Simulation summary

When an O atom (bonded to 2 In and 2 Zn; 3.32 Å from the defect) at an O vacancy holding two H (charge 0; as two H on metals; the missing O was bonded to 2 In and 2 Zn; nearest metals In at 2.0 Å, Zn at 2.1 Å, Zn at 2.2 Å, In at 2.9 Å and Ga at 3.1 Å) in amorphous In-Ga-Zn oxide (In:Ga:Zn = 1:1:4) is calculated with r2SCAN meta-GGA (remark: such values missed their lab check; a learned potential made the glass), the ¹⁷O NMR quadrupolar coupling parameter C_Q is 2.88 MHz and the asymmetry parameter of the nuclear quadrupole interaction is 0.38.
When a defect pair of a calcium atom occupying a gallium lattice site and an indium atom occupying a gallium lattice site in wurtzite gallium nitride (No. 186) (charge +1, spin 1, about Cs symmetry, nucleus: N with 4 Ga at 1.93 to 1.95 Å, 2.89 Å from the atom with the most spin, mean of 2 alike) is calculated with HSE06 hybrid DFT, the ¹⁴N isotropic hyperfine coupling constant is 1.97 MHz, the nitrogen-14 anisotropic hyperfine parameter (A∥ − a)/2 is 1.89 MHz, the ¹⁴N quadrupole coupling constant e²qQ/h is 0.32 MHz, the nuclear quadrupole coupling asymmetry η is 0.47, the N↑ − N↓ in the atom's Voronoi cell is 0.067 electrons and the PAW-sphere s spin population of the atom is 0.002 electrons.
We ran LAK on r2SCAN geometries on an O atom (bonded to 2 Ga and 1 Zn at 1.82 to 1.97 Å) in amorphous InGaZnO_x (In/Ga/Zn molar ratio 2/1/3) (defect-free, quenched sample 6) (remark: such values missed their lab check; a learned potential made the glass) and found that its ¹⁷O NMR quadrupolar coupling parameter C_Q is 4.92 MHz.
When gaseous SiF3(iPr-amd)⁻ (doublet, anion of: (N,N'-diisopropylacetamidinato)trifluorosilane) is calculated with ωB97X-D3(BJ) (remark: the ion is at best metastable), the θ_min(F–Si–N) is 94 °, the largest ∠F–Si–N is 166 ° and the N–Si–N valence angle is 72 °.
When an O atom (neighbours Ga at 1.90 Å (which has 4 O), Zn at 1.99 Å (4 O), Zn at 2.07 Å (4 O), Zn at 2.10 Å (4 O); 2.2 Å from the defect) at an O vacancy (charge +2; the missing O was bonded to 2 Ga and 1 Zn; nearest metals Ga at 2.0 Å, Zn at 2.5 Å, Zn at 3.1 Å, Ga at 3.2 Å and Zn at 3.4 Å) in amorphous InGaZnO_x (In/Ga/Zn molar ratio 1/3/6) is calculated with LAK with a full core hole on r2SCAN geometries (remark: such values missed their lab check; a learned potential made the glass; includes a lasting rearrangement of the glass), the O K-edge XANES onset shift (same atom, with defect minus without) is 0.26 eV and the shift of the intensity-weighted mean energy of the O K-edge absorption vs. the same atom with the defect absent is -0.37 eV.
We ran optB88-vdW//rev-vdW-DF2 on the reaction 1/2 [CoCl2]2(g) + 5 SiH3Cl(g) → CoSi2(s) + 1/2 SiCl4(g) + 5/2 SiCl2(g) + 15/2 H2(g) (remark: this method missed its lab check, putting depositions too far uphill) and found that its reaction energy (electronic) is -0.33 eV, its Gibbs reaction energy at 200 °C, all gases at 1 bar each is -3.15 eV, its Gibbs reaction energy at 300 °C, all gases at 1 bar each is -3.66 eV and its Gibbs reaction energy at 400 °C, all gases at 1 bar each is -4.18 eV.
When the reaction Ir(MeCp)(cod)* + O* → Ir(cyclo[C(CH2)CHCHCHCH])(cod)* + OH* on Ir(111) precovered with 5.0 O per nm² (1.61 nm² cell, cod: 1,5-cyclooctadiene) is calculated with harmonic transition-state theory on RPBE//rev-vdW-DF2 (remark: may be too fast, as any rise to the separated fragments isn't counted), the log10 of the forward rate constant in s⁻¹ at 200 °C, per site at unit coverages is -0.6, the log10 of the forward rate constant in s⁻¹ at 300 °C, per site at unit coverages is 1.7 and the log10 of the forward rate constant in s⁻¹ at 400 °C, per site at unit coverages is 3.4.
We ran r2SCAN meta-GGA on an extra Y atom in phosphosilicate glass with one P to eight Si (charge +1, Fermi level at mid-gap, mean over cells' lowest sites) (remark: not checked against measurements; the glass is a bond-switching model) and found that its solution energy with respect to elemental bulk Y is -3.60 eV and its solution energy referenced to the isolated Y atom is -7.71 eV.
We ran ωB97M-V//ωB97X-D3(BJ) on the gas-phase product complex Hf(N(CH3)2)3(HCOO)·HN(CH3)2 from the protonolysis Hf(N(CH3)2)4 + HCOOH (singlet) (remark: not checked against measurements) and found that its H(298 K) − ΣH(free reactants, 298 K) is -192.9 kJ/mol.
We ran ωB97M-V/SMD//B3LYP-D4 on the second intermediate in the aqueous cleavage of the Si-N bond of Si(NH2)F2-NHSiH3 (a cluster model of silicon nitride) by HF with H3PO4 (3 further explicit waters, etchant at 1 mol/L, its parts already together, associative path; at this point: adduct) and found that its Si-N WBO (bond to leaving group) is 0.62, its q_IAO(central Si) is 1.88 e, its IAO partial charge of the leaving nitrogen atom is -1.16 e and its WBI(Si–O, new bond) is 0.44.
We ran RPBE on r2SCAN geometries on iridium diffusion by exchange with a vacancy in hexagonal vanadium aluminum carbide (No. 194) (on Al's site, paired with a vacancy of Al) (remark: not checked against measurements) and found that its binding energy of the solute–vacancy pair (positive values mean binding) is -0.01 eV.
We ran r2SCAN+rVV10 on Ce-doped zinc-blende Zn0.67Mg0.33O (4.17% of cation sites) with 4.17% compensating cation vacancies (stress-free, one quasi-random Zn28Mg16Ce2O48 cell) (remark: not checked against measurements) and found that its cell parameter a is 4.558 Å.
We ran r2SCAN on HSE06 geometries on F on O's site next to Ga on Hf's site in HfZrO4 (Pc) (polar orthorhombic phase, Hf and Zr in alternate (001) planes, charge +1, spin 1/2, on the O site with 2 Hf and 1 Zr at a mean 2.11 Å, about C1 symmetry, nucleus: O with 1 Ga at 1.95 Å and 2 Zr at 2.05 to 2.20 Å, 2.76 Å from the atom with the most spin) (remark: a lower, rearranged state exists) and found that its ¹⁷O CQ is -2.97 MHz and its N↑ − N↓ in the atom's Voronoi cell is 0.036 electrons.
When the aqueous cleavage of the Si-O bond of SiF3-OSiH3 (a cluster model of SiO2) by HF2⁻ (2 further explicit waters, etchant at 1 mol/L, an alternative to the lowest path found, associative path) is calculated with DLPNO-CCSD(T)/CBS//B3LYP-D4 plus ωB97M-V/SMD solvation (remark: this method missed its lab check; rough, as a constrained structure stands in for a saddle), the Δ‡G at 25 °C (greatest increase from the reactants or any preceding local minimum) is 38.2 kJ/mol.
When the band of the antisymmetric Hf-O stretch of OH bonded to two Hf (4 modes per cell) at the reacting site after the step O-H* + MoO2Cl2 → O-MoO2Cl* + HCl on hydroxyl-covered monoclinic HfO2(001) with 7.6 bridged OH groups per nm² (1.1 nm² cell) is calculated with rev-vdW-DF2 (remark: the product may have lower forms), the average interatomic distance in the bonds that stretch is 2.119 Å.
When an O atom (neighbours Zn at 1.98 Å (which has 4 O), In at 2.09 Å (5 O), In at 2.15 Å (5 O), In at 2.43 Å (5 O); 2.58 Å from the defect) at interstitial H (charge -1; as H on metal; nearest metals Zn at 1.8 Å, In at 1.8 Å, In at 2.7 Å, Zn at 3.3 Å and Zn at 3.3 Å) in amorphous InGaZnO_x (In/Ga/Zn molar ratio 3/2/1) is calculated with HSE06 on r2SCAN geometries (remark: such values missed their lab check; a learned potential made the glass; usually not the lowest form at this charge), the ¹⁷O NMR quadrupolar coupling parameter C_Q is 1.70 MHz and the asymmetry parameter of the nuclear quadrupole interaction is 0.28.
We ran ωB97X-D3(BJ) on gaseous LaCl3(NMe3)⁻ (doublet, anion of: trichloro(trimethylamine)lanthanum) and found that its ZPVE is 3.416 eV.
When the band of the bend of CH bonded to two O (the lower in wavenumber of 2 such; one mode per cell) at the reacting site after the step O-Ru(C5H5)* + HCOOH → O-Ru(O2CH)* + CpH (earlier: RuCp2 binds at O-H and loses Cp as CpH) on α-cristobalite SiO2(101) slab bearing 4.9 single silanols (≡Si-OH) per square nanometer of surface (1.6 nm² cell) is calculated with r2SCAN+rVV10 (remark: not checked against measurements; the product may have lower forms), the IR intensity per cell from the dynamic dipole normal to the surface is 0.2 km/mol.
When a Si-site vacancy near SiO2 on Si(001), model #3 (2.1 Å into the Si from interface 1, at a site bonded to 4 Si, Fermi level at the VBM of Si, against Si) is calculated with HSE06 hybrid DFT (remark: one site in one model; the defect moves or rebonds away from this site; includes a wider rearrangement of the stack; its rebonding leaves an atom further out short of a bond; not checked against measurements), the defect formation energy in charge state +2 is 1.68 eV, the defect formation energy in charge state +1 is 1.57 eV, the defect formation energy in charge state 0 is 2.04 eV and the defect formation energy in charge state -1 is 2.77 eV.
We ran RPBE//rev-vdW-DF2 on the ring opening of adsorbed cyclo[C(CH3)N(CH3)SiN(CH3)] to SiN(C(CH3)(NCH3))(CH3)* on Ni(111) and found that its reaction barrier measured from the adsorbed reactant is 0.46 eV.
When a C atom (in a molecule with no bond to the surface; bonded to O and 2 C) of intact adsorbed acetone on Si(100)-(2×1) with one OH and one H coadsorbed on each dimer in a non-alternating arrangement along the row (coverage 0.85 per nm²) is calculated with r2SCAN on r2SCAN+rVV10 geometries (remark: the surface is metastable, as it has a lower form; at best metastable, as a reacted form is lower), the C Bader charge (ground state) is 0.96 e.
We ran optB88-vdW on rev-vdW-DF2 geometries on an ordered monolayer of the alcohol C8H18O (R-OH → RO* + ½ H2, R = octyl) on adsorbate-free Mo(110) surface (4.09 molecules per nm², 2 per cell) (remark: this kind of calculation missed its lab check; such changes were mostly too negative; noisy by about 0.05 eV) and found that its change in work function after coating (Δφ) is -1.95 eV.
We ran r2SCAN meta-GGA on an O atom (bonded to 2 Ga and 2 Zn; 2.78 Å from the defect) at an O vacancy with one H 2.9 Å away (charge -1; as H on metal; the missing O was bonded to 3 Ga; the metals nearest to the vacant site are Ga at 1.6 Å, Ga at 1.6 Å, Ga at 2.1 Å, Ga at 3.4 Å and Ga at 3.4 Å) in amorphous Ga-Zn oxide (Ga:Zn = 5:1) (remark: not checked against measurements; a learned potential made the glass; metals trap two of the electrons; without the cell's charged background, about 0.2 eV higher per unit of positive charge; with the core hole its sign may differ) and found that its initial-state contribution to the O 1s binding energy shift from the average over O atoms in the defect-free film is 0.04 eV and its O 1s binding energy shift in the initial-state approximation, relative to the same atom without the defect is -0.09 eV.
When a defect pair of a fluorine atom occupying an oxygen lattice site and a vacancy on the lanthanum sublattice in A-type lanthanum oxide (charge -3, spin 1/2, on the O site with 4 La at a mean 2.39 Å, about Cs symmetry, nucleus: F with 3 La at 2.48 to 2.49 Å, part of the defect, 2.48 Å from the atom with the most spin) is calculated with r2SCAN on HSE06 geometries (remark: in a test radical the isotropic part was over 25% off the all-electron value), the ¹⁹F isotropic hyperfine interaction A_iso is 27.2 MHz and the axial component b of the fluorine-19 hyperfine interaction (A∥ = a_iso + 2b) is 27.7 MHz.
When Y on Ge's site in rutile GeO2 (P42/mnm) (charge 0, spin 1/2, about Cs symmetry, nucleus: O with 2 Ge at 1.93 to 1.96 Å and 1 Y at 2.30 Å, with the most spin) is calculated with r2SCAN on HSE06 geometries, the ¹⁷O CQ is -5.10 MHz and the N↑ − N↓ in the atom's Voronoi cell is 0.491 electrons.
When an additional silver atom in the amorphous Zr2Al2O7 matrix (charge 0, mean over cells' lowest sites) is calculated with HSE06 on r2SCAN geometries (remark: not checked against measurements; a learned potential made the glass; charge or spin leaves the guest in some cells), the solution energy referenced to the isolated Ag atom is 0.87 eV.
When an additional rhenium atom in the amorphous W39Si23N38 matrix (relaxed from the largest voids, mean over sites) is calculated with r2SCAN meta-GGA (remark: a learned potential made the glass), the Bader charge of Re at its equilibrium site is 0.28 e, the atoms-in-molecules (AIM) volume of Re at its stable site is 17.1 Å^3, the on-site magnetic moment of rhenium in its relaxed configuration is 0 Bohr magnetons and the separation of the rhenium atom from its closest neighbor in the relaxed state is 2.05 Å.
When the reactant complex (RC) for the ligand-exchange reaction AlF3 + GeH4 → AlHF2 + GeH3F in the gas phase (singlet) is calculated with ωB97X-D3(BJ), the r_Ge–F (bond formed during the reaction) is 3.08 Å and the Mayer bond order of the new Ge–F bond made by the reaction is 0.02.
We ran r2SCAN ΔSCF on r2SCAN+rVV10 geometries on a surface Pt atom (bonded to 9 Pt, and to Si of the adsorbate; 0.1 Å above the adsorbate-free surface's top heavy atom; one of 2 alike) beside the adsorbed product of the step SiH2Cl* → SiH2* + Cl* (earlier: SiH2Cl2 dissociates at its bond to Cl) on bare Pt(111) slab (coverage 0.94 per nm²) (remark: its lab check passed, but had no case like this; the program warned about the relaxation's electronic state; the product may have lower forms) and found that its BE(Pt 4f7/2) relative to the Fermi edge with single-line experimental calibration is 71.41 eV, its Pt 4f7/2 core-level shift with respect to the substrate line is 0.34 eV, its initial-state Pt 4f7/2 chemical shift referenced to the substrate signal is -0.10 eV and its ΔBE_final(Pt 4f7/2) vs. substrate peak is 0.44 eV.
We ran HSE06 hybrid DFT on Ni on Ti's site in rutile TiO2 (P42/mnm) (net spin 0 μB at charge 0 and 1 μB at charge -1) (remark: the same atoms are lower as another defect; the spin is unsure; a lower electronic state was found; depends on the cell's size; such values missed their lab check) and found that its Franck–Condon relaxation energy in charge state 0 after a vertical transition from charge state -1 is 1.03 eV, its SHR in charge state 0, from the geometry of charge state -1 is 30, its 1D effective phonon energy ħΩ, charge 0, 0/-1 CCD is 28 meV, its Franck–Condon relaxation energy in charge state -1 after a vertical transition from charge state 0 is 1.08 eV, its SHR in charge state -1, from the geometry of charge state 0 is 30 and its 1D effective phonon energy ħΩ, charge -1, 0/-1 CCD is 30 meV.
When a defect pair of a boron atom occupying a silicon lattice site and a silicon-on-hafnium antisite defect in hafnon (hafnium silicate) (charge -2, spin 1/2, about Cs symmetry, nucleus: O with 1 Si at 1.63 Å and 2 Hf at 2.08 to 2.34 Å, 4.71 Å from the atom with the most spin) is calculated with r2SCAN on HSE06 geometries (remark: in a test radical the isotropic part was over 25% off the all-electron value), the ¹⁷O isotropic hyperfine coupling constant is -9.52 MHz and the anisotropic ¹⁷O hyperfine coupling constant b (A∥ = a + 2b) is -1.07 MHz.
We ran r2SCAN ΔSCF on r2SCAN+rVV10 geometries on a Si atom (in H2ISi; bonded to 2 H and I, and to F of the surface) of reacted SiH2I2 (split into FH2ISi (with F from the slab, with no bond to the surface) and I (on Zn)) on fluorinated ZnO(10-10) surface of wurtzite, 11.9 F per nm² (coverage 0.75 per nm²) (remark: not checked against measurements; the surface is metastable, as it has a lower form; other products may be lower) and found that its EB(Si 2p3/2) − EB(Si 2p3/2, Si bonded to 2 H and 2 I in SiH2I2 gas) is 0.37 eV, its ΔEB(Si 2p3/2), initial-state part (vs. Si bound to 2 H and 2 I in gas-phase SiH2I2) is 0.71 eV and its electronic relaxation component of the Si 2p3/2 core-electron binding energy (CEBE) shift from Si coordinated by 2 H and 2 I in gas-phase SiH2I2 is -0.34 eV.